First-principles data

Si₂GeO₆ (C2), +2.4% biaxial strain in the (001) plane, other dimensions held by vdW-DF-C09 -> calculated VBM–CBM gap 4.34 eV
cubic perovskite KMnF3 (Pm-3m), spins alternating (111) planes by DFT (PBEsol) -> calculated VBM–CBM gap 2.26 eV
Be3ZnO4 (Pm) by DFT (PBEsol) -> calculated VBM–CBM gap 3.63 eV
Sr₂ZrTiO₆ (P4/mmm) by DFT (PBEsol) -> calculated VBM–CBM gap 1.85 eV